DFT results

- monoclinic Ti6C5N (space group C2/m): PET-OMAD-S (machine-learned potential) heat of formation -1.13 eV atom⁻¹
- rhombohedral Sn2Ge5Si (space group R3m), Bi incorporated on the Sn sublattice (next to 4 Ge), 25% Bi-doped: r2SCAN meta-GGA mean density of states in a window of roughly ±0.4 eV centred on EF 0.203 states/eV per atom
- rhombohedral Y3In2N5(11-20) surface (space group R-3m), thickness t = 6.9 Å: HSE06 hybrid DFT E_vac − E_VBM 4.08 eV
- monoclinic Li12Cl9I2Br (space group C2/m): DFT-LDA conduction-band effective mass 0.43 m_e
- monoclinic TiSnSSe3 (space group Pm), sheet, thickness 1 layer: DFT-LDA cleaving energy 0.29 J/m2
- orthorhombic Sn2SiGe3(100) surface (space group Imm2), H-terminated 8.3 Å slab: PET-OMAD-S (machine-learned potential) surface formation energy with respect to the bulk and H2 molecules 0.321 J/m2
- rhombohedral CdSnPAs(11-20) surface (space group R3m), thickness t = 8.5 Å: DFT (PBEsol) E_vac − E_CBM 4.54 eV
- 3R-MoTe2 (space group R3m), sheet, 1 layer: PW91 (remark: doubtful: it includes the strain energy of another functional's geometry) heat of formation -0.28 eV atom⁻¹
- tetragonal PbCdSe2 (space group P4/mmm): r2SCAN meta-GGA average volume per atom 26.3 Å^3/atom
- thenardite (Na2SO4), (010) surface plane, thickness t = 4.9 Å: DFT-LDA (remark: doubtful: it includes the strain energy of another functional's geometry) surface formation energy 0.49 J/m2
- rhombohedral Sb2Se3 (space group R-3m), neutral Se vacancy (3-fold site), 35-atom cell, Se-rich: PBE+D3 (remark: doubtful: it includes the strain energy of another functional's geometry) energy of formation 1.49 eV
- orthorhombic Ta2WMoSi8(010) surface (space group Cmm2), thickness t = 12.0 Å: RPBE (remark: doubtful: it includes the strain energy of another functional's geometry) surface formation energy 1.98 J/m2
- Cs2RbTaO8 (space group I-42m): DFT-LDA K0 40 GPa
- orthorhombic Mn2AuAl(110) surface (space group Pmmm), thickness t = 6.7 Å: DFT (PBEsol) surface formation energy 1.52 J/m2
- thiospinel NiCo2S4, P incorporated on the S sublattice, 12.5% P-doped: r2SCAN meta-GGA lattice parameter along the a axis 9.286 Å, average nearest-neighbor distance at the 4-coordinate dopant site 2.234 Å, change in average atomic volume -0.201 %
- cubic ReO3: optB88-vdW (remark: doubtful) mean density of states in a window of roughly ±0.4 eV centred on EF 0.220 states/eV per atom
- monoclinic SnGeSe4 (space group P2/m): vdW-DF-cx heat of formation -0.27 eV atom⁻¹
- rhombohedral BaSrF4 (space group R-3m): WC (remark: doubtful) directional harmonic mean hole mass ⟨1/mh*⟩⁻¹ 4.230 m_e
- 3C-SiC (space group F-43m), (110) surface, 12.4 Å film, hydrogen-capped: HSE06@PBE calculated lowest direct band-gap energy E_dir 2.769 eV; vs experimental value: bulk SiC (3C, F-43m): smallest direct gap = 6.0 eV (298 K)
- Pt2GeSi, (001) film, about 7 Å thick (on the ordered crystal's own axes), with V for the outermost Ge: r²SCAN+rVV10 mean density of states in a window of roughly ±0.2 eV centred on EF 0.473 states/eV per atom, spin polarization P close to the Fermi level 15.28 %, max. atomic spin moment ms 2.252 μ_B
- orthorhombic Ba2CuO3(010) surface (space group Immm), thickness t = 8.2 Å: SevenNet-l3i5 (machine-learned potential) surface formation energy 0.59 J/m2
- Hf2ZrTiS8, sheet: DFT-LDA (remark: doubtful: it includes the strain energy of another functional's geometry) mixing energy relative to isostructural Hf3TiS8 and Zr3TiS8 sheets 0.403 meV per atom
- trigonal Pb4Si5Ge3 (space group P3m1): HSE06 hybrid DFT (remark: doubtful: the step to a band edge, which was taken from another method's bands, may not hold here) calculated band gap 0.00 eV
- orthorhombic LiBC5 (space group Amm2): PET-OMAD-S (machine-learned potential) heat of formation -0.14 eV atom⁻¹